formula & case & theory & remark & result \\
\hline
a (110) superlattice of perovskite SrTiO3 and SrZrO3 & 1 and 3 cation planes in turn, stress-free, space group P21 & r2SCAN+rVV10 & not checked against measurements & effective coordination number of Ti 5.2; largest displacement of Ti from its ideal site 0.18 Å; mean bond length of Zr 2.089 Å; shortest bond of Zr 2.072 Å; effective coordination number of Zr 6; largest displacement of Zr from its ideal site 0.06 Å \\
perovskite (CaTiO$_{3}$)_8 cell with 1 O missing and Zn occupying 1 of the Ti positions & most stable of the configurations tested, unstressed, P1 space group & r2SCAN+rVV10 & not checked against measurements & effective coordination number of Ti 5.7; largest displacement of Ti from its ideal site 0.22 Å; mean bond length of Zn 2.005 Å; shortest bond of Zn 1.987 Å; effective coordination number of Zn 5; largest displacement of Zn from its ideal site 0.02 Å \\